cubic spinel AlO4V2, shear strain of +4.5% between the [110] and [001] directions / DFT (LDA) / mean nearest-neighbor separation: 1.815 Å / shortest V–neighbor distance in the first coordination shell: 2.007 Å / maximum first-shell V–neighbour separation r_max: 2.022 Å
Ga2InN4Y (space group P2/m), at the lattice parameters of YInAl2N4 / DFT-PBEsol / mean nearest-neighbor separation: 2.147 Å / mean bond length between the Ga site and its 6 nearest neighbours: 2.134 Å
Al4GaInN6 (space group P3m1), (10-10) biaxial strain, ε_∥ = +3%, ε_⊥ = 0 / DFT (LDA) / mean nearest-neighbor separation: 1.940 Å / shortest In–neighbor distance in the first coordination shell: 2.081 Å / maximum first-shell In–neighbour separation r_max: 2.231 Å
BrI2Rb3 (space group P4/mmm), at the lattice parameters of Cs3BrI2 / DFT-PBEsol / mean nearest-neighbor separation: 3.815 Å / average Rb-site bond length (first coordination sphere): 4.025 Å
C5TaTi4 (space group I4/mmm), (100) biaxial strain, ε_∥ = +1.6%, ε_⊥ = 0 / DFT-PBE / mean nearest-neighbor separation: 2.179 Å / shortest Ti–neighbor distance in the first coordination shell: 2.150 Å / maximum first-shell Ti–neighbour separation r_max: 2.285 Å
WMn3O8 (space group C2/m), on the lattice of CrMn3O8 / DFT-PBE / mean nearest-neighbor separation: 1.883 Å / mean bond length between the W site and its 6 nearest neighbours: 1.923 Å
CMoNTa (space group P3m1), shear strain of +3.6% between the [0001] and [1-100] directions / DFT-PBE / mean nearest-neighbor separation: 2.176 Å / shortest N–neighbor distance in the first coordination shell: 2.183 Å / maximum first-shell N–neighbour separation r_max: 2.328 Å
CNNb2 (space group Imm2), (001) biaxial strain, ε_∥ = +1.5%, ε_⊥ = 0 / DFT-PBE / mean nearest-neighbor separation: 2.250 Å / shortest C–neighbor distance in the first coordination shell: 2.266 Å / maximum first-shell C–neighbour separation r_max: 2.290 Å